Simulation summary

| Compound | Space group | Functional | Result |
|---|---|---|---|
| W2MoB | Cmcm | r2SCAN | plasma frequency 4.35 eV; rms Fermi velocity 4.43 ×10⁵ m/s; resistivity times mean free path 12.2 ×10⁻¹⁶ Ω m²; lowest plasma frequency 3.95 eV; highest plasma frequency 5.05 eV; resistivity times mean free path along best axis 9.22 ×10⁻¹⁶ Ω m² |
| Ba5SrIn3 | P63/mcm | r2SCAN | plasma frequency 2.28 eV; rms Fermi velocity 2.74 ×10⁵ m/s; resistivity times mean free path 27.7 ×10⁻¹⁶ Ω m²; lowest plasma frequency 2.01 eV; highest plasma frequency 2.74 eV; resistivity times mean free path along best axis 19.8 ×10⁻¹⁶ Ω m² |
| BiInSe2 | C2/m, #12 | r2SCAN+rVV10 | plasma frequency 0.57 eV; rms Fermi velocity 3.83 ×10⁵ m/s; resistivity times mean free path 701 ×10⁻¹⁶ Ω m²; lowest plasma frequency 0.34 eV; highest plasma frequency 0.69 eV; resistivity times mean free path along best axis 468 ×10⁻¹⁶ Ω m² |
| LiMgPtSn | F-43m, #216 | r2SCAN | plasma frequency 6.69 eV; rms Fermi velocity 10.5 ×10⁵ m/s; resistivity times mean free path 11.8 ×10⁻¹⁶ Ω m² |
| Fe4Pt5Ag | P4/mmm, #123 | r2SCAN | plasma frequency 6.45 eV; rms Fermi velocity 6.01 ×10⁵ m/s; resistivity times mean free path 8.62 ×10⁻¹⁶ Ω m²; lowest plasma frequency 5.18 eV; highest plasma frequency 7.00 eV; resistivity times mean free path along best axis 6.89 ×10⁻¹⁶ Ω m² |
| LiBaCu2P2 | P-3m1, #164 | r2SCAN | plasma frequency 3.51 eV; rms Fermi velocity 4.52 ×10⁵ m/s; resistivity times mean free path 19.2 ×10⁻¹⁶ Ω m²; lowest plasma frequency 2.94 eV; highest plasma frequency 3.77 eV; resistivity times mean free path along best axis 17.3 ×10⁻¹⁶ Ω m² |
| MgNi3Al2 | P4/mmm, #123 | r2SCAN | plasma frequency 5.97 eV; rms Fermi velocity 5.94 ×10⁵ m/s; resistivity times mean free path 8.71 ×10⁻¹⁶ Ω m²; lowest plasma frequency 5.38 eV; highest plasma frequency 6.24 eV; resistivity times mean free path along best axis 7.60 ×10⁻¹⁶ Ω m² |
| CaCu3Mn3RuO12 | R-3 | r2SCAN+U | plasma frequency 1.85 eV; rms Fermi velocity 2.54 ×10⁵ m/s; resistivity times mean free path 41.7 ×10⁻¹⁶ Ω m²; lowest plasma frequency 1.83 eV; highest plasma frequency 1.89 eV; resistivity times mean free path along best axis 40.3 ×10⁻¹⁶ Ω m² |